We ran r2SCAN meta-GGA on La2CuAgGe2 (P-6m2) and found that its heat of formation is -0.7 eV atom⁻¹.
We ran HSE06 hybrid DFT on Ga2AlN2P (P3m1) (-1% biaxial strain in the (11-20) plane) and found that its theoretical bandgap energy is 0.0 eV.